Task: estimate the mBJ result for Y2AlN3 (Immm, #71).
Answer: directional harmonic mean hole mass ⟨1/m_h*⟩⁻¹ 0.519 m_e

Q: What does PET-OMAD-S (machine-learned potential) give for CuRh2N2Cl2 (R3m, #160) (+2.25% biaxial strain in the (11-20) plane)?
A: The E_strain is 7.743 meV/atom and the mean in-plane stress σ_∥ (positive = tensile) is 3.828 GPa.

Q: What does DFT (PBEsol) give for TiPdGe (P-62m, #189) (on the lattice of TiCoGe)?
A: The DOS within ~0.2 eV of E_F is 0.562 states/eV per atom.

Q: What does PET-MAD-S 1.6 (machine-learned potential) give for HfCoNiSi2 (I-4m2, #119) (-0.8% biaxial strain in the (001) plane)?
A: The E_strain is 1.427 meV/atom and the mean in-plane stress σ_∥ (positive = tensile) is -2.180 GPa.

Q: What does MACE-MPA-0 (machine-learned potential) give for WMo7Ir5Pt3 (Pm, #6)?
A: The Hill-averaged shear modulus G_H is 161.0 GPa, the isotropic Young's modulus in the Voigt–Reuss–Hill (VRH) scheme is 414.0 GPa, the Poisson's ratio (Hill) is 0.286, the longitudinal wave velocity of the polycrystalline aggregate is 5.688 km s⁻¹, the shear sound speed (polycrystalline) is 3.114 km s⁻¹ and the Debye temperature from elastic constants is 419.0 K.

Q: What does hybrid DFT (HSE06) give for a two-dimensional crystal of GeBi2Se2Te2 (remark: doubtful)?
A: The CBM depth below vacuum is 4.53 eV.

Q: What does MS2 give for CrB-type tungsten monoboride (at 10 GPa)?
A: The DOS within ~0.2 eV of E_F is 0.382 states/eV per atom and the ⟨v_F⟩ is 6.927 10⁵ m/s.

Q: What does DFT (LDA) give for Cs2RbTaO8 (I-42m)?
A: The V/N is 16.6 Å³/atom.

Q: What does GW (G0W0 from PBE) give for silica (SiO2) (P6422, #181) (+4.5% biaxial strain in the (0001) plane)?
A: The calculated band gap E_g is 8.33 eV.
In the lab, unstrained SiO2 (phase not stated) shows a band gap of 9.0 eV (300 K).

Task: estimate the PBE+D3(BJ) result for Pt3S2Se4 (C2/m, #12) (C2/m order with 44% unlike pairs).
Answer: E_form -0.40 eV atom⁻¹

Task: estimate the vdW-DF result for cubic strontium titanate (+2% uniaxial strain along [001], other dimensions held).
Answer: E_strain 3.901 meV/atom and axial stress under uniaxial loading (tensile positive) 5.140 GPa

Task: estimate the PBEsol+U result for SrPbZr2O6 (Pmm2, #25).
Answer: calculated smallest direct gap 3.252 eV

Task: estimate the DFT (PBEsol) result for rock-salt InN (Fm-3m) (+0.8% biaxial strain in the (001) plane) (remark: doubtful).
Answer: DOS within ~0.2 eV of E_F 0.010 states/eV per atom

Q: What does PET-OMat-S (machine-learned potential) give for LuBa2Cu3O6 (P4/mmm, #123) (+2.4% uniaxial strain along [001])?
A: The E_strain is 2.498 meV/atom and the axial stress under uniaxial loading (tensile positive) is 2.178 GPa.

Task: estimate the DFT (PBEsol) result for NaLiW2O4 (C2/m, #12) (+4.5% uniaxial strain along [010]).
Answer: longest W bond length in the first coordination shell 2.166 angstrom and mean strain normal to the load axis -1.057 %

Q: What does DFT (PBE) give for hexagonal lanthanum oxide (-0.8% biaxial strain in the (0001) plane)?
A: The E_strain is 1.525 meV/atom and the mean in-plane stress σ_∥ (positive = tensile) is -1.851 GPa.